First-principles data

Within hybrid DFT (HSE06), MoW2FeS4 in P-1 (remark: doubtful: it includes the strain energy of another functional's geometry) is found to have a formation energy per atom of -0.6 eV/atom.